Formula  Space group  System  Method  Remark  Result
rutile-type tungsten dioxide  -  -  GGA-PBEsol  -  density of states within about 0.4 eV of the Fermi level 0.319 states/eV per atom; highest zone-centre vibration of the computed cell 735.3 cm⁻¹
InAlBAs3  P3m1  neutral interstitial oxygen (O_i), supercell of 24 atoms  PBE+D3  -  density of states within about 0.4 eV of the Fermi level 0.066 states/eV per atom
NaAlSi  P4/nmm  neutral silicon-site vacancy (VSi), biaxial ε_∥ = +0.75% on (001), 24 atoms/cell  SCAN  -  density of states within about 0.4 eV of the Fermi level 0.171 states/eV per atom
Ti2NbMoN4  P-3m1  neutral nitrogen-site vacancy (VN) (next to 3 Nb and 3 Ti), supercell of 32 atoms  r2SCAN meta-GGA  -  density of states within about 0.4 eV of the Fermi level 0.565 states/eV per atom
Pt2IrNiSi4  Pm  -  DFT-LDA  -  density of states within about 0.4 eV of the Fermi level 0.245 states/eV per atom
Nb6BC3  C2  neutral niobium-site vacancy (VNb) (site 4 of 4), supercell of 30 atoms  GGA-PBEsol  -  density of states within about 0.4 eV of the Fermi level 0.409 states/eV per atom
CoCuAl2  P4/mmm  Cd substituting for Al, 1 in 16  GGA-PBE  doubtful: the cells may be in different spin or electronic states, so their differences needn't come from the stated change  density of states within about 0.4 eV of the Fermi level 0.392 states/eV per atom; spin polarisation near the Fermi level 2.22 %; net spin moment of the cell 3.584 μB; largest spin moment on one atom 0.514 μB
hexagonal tungsten mononitride  P-6m2  antimony at the tungsten position (SbW), dopant: Sb, 25%  GGA-PBEsol  -  density of states within about 0.4 eV of the Fermi level 0.363 states/eV per atom
Nb2CN  P3m1  tantalum at the niobium position (TaNb) (site 1 of 6), dopant: Ta, 16.7%  SCAN  -  density of states within about 0.4 eV of the Fermi level 0.378 states/eV per atom
AgSbI4  P3m1  Zn substituting for Sb, 1 in 4  PBEsol+D3(BJ)  doubtful: the average over energy may be far from the value at the Fermi level itself, and can even change the other way  density of states within about 0.4 eV of the Fermi level 0.466 states/eV per atom
HfTiB4  P6/mmm  silver at the titanium position (AgTi), sublattice concentration 1/4  r2SCAN meta-GGA  -  density of states within about 0.4 eV of the Fermi level 0.153 states/eV per atom
Si2CGe  P3m1  neutral Ge vacancy (site 3 of 3), 36-atom cell  GGA-PBE  -  density of states within about 0.4 eV of the Fermi level 0.171 states/eV per atom